SnGeO4 in Pmn21 (uniaxially strained by +1% along [100]) was studied in GGA-PBEsol, where its volume equals 11 Å³/atom.